Crystal; System; Method; Remark; CN_eff(Si); Mean bond distance of Si to its bonded neighbours [Å]; CN_eff(Zr); Mean bond distance of Zr to its bonded neighbours [Å]; CN_eff(Hf); Mean bond distance of Hf to its bonded neighbours [Å]
polar orthorhombic (Pca21) Hf0.25Zr0.75O2 with Si on 6.25% of the cation sites; stress-free, one quasi-random Zr23Hf7Si2O64 cell; r2SCAN+rVV10; a more distorted form of the stress-free polar phase is lower; 5.2; 1.794; 6.4; 2.131; 6.3; 2.110